First-principles data

According to DFT-r2SCAN, Ba<sub>2</sub>NbRuO<sub>6</sub> (Fm-3m) has a magnetic moment of 0.10 μB/atom.
According to DFT (LDA), FeCoNi (010) (Imm2) (slab thickness = 8.7 Å) (remark: doubtful) has a magnetic moment of 1.58 μB/atom.
According to DFT (LDA), Fe<sub>2</sub>CoPt (010) (Immm) (slab thickness = 4.3 Å) has a magnetic moment of 2.00 μB/atom.
At the DFT-PBE level, MoMn (100) (Cmmm) (slab thickness = 9.3 Å) shows a magnetic moment of 1.05 μB/atom.
At the DFT-PBE level, face-centered cubic Co (111) (slab thickness = 14.2 Å) shows a magnetic moment of 1.65 μB/atom.
According to DFT-PBEsol, IrCo5 (Cmmm) has a magnetic moment of 1.32 μB/atom.
At the WC level, a free-standing 2D crystal of CrIBr<sub>2</sub> shows a magnetic moment of 0.75 μB/atom.
At the LDA (VWN)+U level, a free-standing 2D crystal of CoCl<sub>2</sub> (P-3m1) (thickness of 2 layers) shows a magnetic moment of 1.00 μB/atom.